| Formula | Symmetry | Case | Functional | Calculated band gap [eV] |
|---|---|---|---|---|
| rhombohedral Al5 As1 P3 Sb1 | #160 | (11-20)-oriented surface, 4.0 Å thick film | GGA-PBEsol | 1.89 |